{"formula": "tetragonal ordered PbMo0.5W0.5O4", "sg": "I-4, tetragonal", "xc": "GGA-PBE", "CBM effective mass [m_e]": 1.12}
{"formula": "trigonal Ge2InSbTe5", "sg": "P3m1, trigonal", "case": "neutral antimony on the tellurium site (site 5 of 5), 36-atom simulation cell, with respect to the elemental phases", "xc": "rVV10", "energy of formation [eV]": 0.63}
{"formula": "orthorhombic O2Si(110)", "sg": "C222_1, orthorhombic", "case": "t_film = 12.9 Å", "xc": "PBE+D3(BJ)", "electron affinity [eV]": 4.42, "lab value": "O2Si (phase not stated): electron affinity = 0.9 eV"}
{"formula": "orthorhombic ordered Hf0.5Ti0.5Si2", "sg": "F222, orthorhombic", "xc": "PET-MAD-S 1.6 (machine-learned potential)", "compression modulus [GPa]": 133}
{"formula": "vacancy-ordered double perovskite Cs2I6Pd", "case": "neutral palladium vacancy, cell size N_atoms = 36", "xc": "HSE03", "largest single-site spin moment (m_max) [Bohr magnetons]": 0.270}
{"formula": "AgPS3", "sg": "C2/m", "xc": "GGA-PBE", "shortest interatomic distance [Å]": 2.012}
{"formula": "rhombohedral GeSb2Se2Te2", "sg": "R3m, rhombohedral", "case": "sheet, 1 monolayer", "xc": "HSEsol", "remark": "doubtful", "electron affinity [eV]": 4.79}
{"formula": "orthorhombic ordered Ge0.5Si0.5O2(100)", "sg": "Pmn2_1, orthorhombic", "case": "t_film = 5.6 Å", "xc": "HSE06@PBE", "calculated minimum direct energy gap [eV]": 4.694}